DFT results

Compound	Space group	Case	lab value	Method	Remark	Conduction-band effective mass [m_0]
monoclinic Zn2Si2P3Bi	C2	-	-	PBEsol	doubtful	0.27
rhombohedral Sn3HfS7Se	R3m	-	-	PBEsol	-	0.41
C8H6Se2	P21/c	on the lattice of C8H6S2	-	TASK	doubtful	2.34
orthorhombic GaInSTe	Ima2	at 4.5 GPa	-	TASK	-	0.32
cubic SnOsNbLi	F-43m	-	-	LDA	doubtful: the gap is so narrow that the bands may be inverted	0.36
monoclinic Si2H2Cl4	P2_1/c	+1% uniaxial strain along [001]	-	HSE06	doubtful	1.69
CsSrSb	P63/mmc	-	-	HSE06	-	0.36
orthorhombic Cu2MgSiSe4	Pmn2_1	-1% uniaxial strain along [010]	-	r2SCAN	-	0.17
tetragonal Ba2Ca2AsBiS	I4mm	-	-	rSCAN	-	0.23
cubic ZnKRbS	F-43m	-	-	MS-B86bl	doubtful	0.56
cinnabar-type HgSe	P3221	+2.4% shear strain between [11-20] and [1-100]	unstrained HgSe (zinc blende, F-43m): electron mass 0.03 m_e	r2SCAN+rVV10	-	0.62
CsRbLa2O4	P-6m2	-3% uniaxial strain along [1-100], other dimensions held	-	PBEsol	-	0.61
tetragonal HgBeGe2P4	I-4	-	-	GLLB-SC	doubtful	0.29
tetragonal Rb2GeBr2I2	I4/mmm	+2% biaxial strain in the (001) plane, other dimensions held	-	r2SCAN	-	0.22
tetragonal AuNaSr2O4	P4/mmm	-	-	HSE06	-	0.62
tetragonal Tl2HCl	P4/mmm	-	-	HSE06	-	0.38
triclinic C8H12S4	P-1	-	-	TASK	doubtful	2.81
monoclinic TaBiBa2O6	C2/m	-3% biaxial strain in the (010) plane	-	PBEsol	-	0.50
trigonal Cr2InAlO8	P-3m1	-	-	MS-PBEl	doubtful	2.29
C7H8N4Te	P21	-	-	rMGGAC	doubtful	4.45
InVO4	Cmcm	+3% biaxial strain in the (001) plane	-	r2SCAN	doubtful	2.14
orthorhombic strontium orthoplumbate	Cmce	-	-	PBEsol	-	0.53
orthorhombic CI3F	Pnma	at 4.5 GPa	-	r2SCAN+D3(BJ)	doubtful	1.24
monoclinic Hf3CaSr2O9	Pm	-	-	LDA	-	0.67
triclinic BiPbAsSe5	P-1	-	-	HISS	doubtful	0.95
trigonal Al3InAsSb3	P3m1	-	-	SCAN	-	0.08
orthorhombic perfluoromethane	Cmc2_1	at 2 GPa	-	r2SCAN+rVV10	-	0.65
trigonal ordered In0.5Ga0.5S	P3m1	-	-	HSEsol	-	0.20
triclinic C18H16N2O4	P-1	-	-	HISS	doubtful	2.77
monoclinic PbCdLi2O4	P2/m	-	-	r2SCAN	-	0.35
C3Cl3BrN2S3	P21/m	-	-	HSE06+D3(BJ)	-	4.02
rhombohedral Ga2B2N3P	R3m	-	-	HLE16	-	0.30